Computed values

With transition-state theory on ωB97M-V//r2SCAN+rVV10, we obtain for imidazole adsorbed on methylated amorphous SiO2 with 2.8 Si-CH3/nm² and 1.4 OH/nm² (model of SiOCH) (1.45 nm² cell, gas at 10 Pa) (remark: not checked against measurements; one patch of a glass that a learned potential made; the slab may have a lower form) a log10 of the equilibrium fractional coverage of the molecular (non-dissociated) precursor state at 250 °C, ignoring its reactions of -3.7.